Calculated properties

nickel(II) oxide (R-3m), -2% uniaxial strain parallel to [1-100] by DFT (PBEsol) => highest zone-centre vibration of the computed cell 431.1 cm⁻¹, largest spin moment on one atom 1.300 μB, energy relative to the unstrained cell 1.912 meV/atom, uniaxial stress, positive in tension -3.465 GPa [experiment: unstrained NiO (rhombohedral, R-3m): ordered moment 2 μB (for Ni, neutron diffraction)]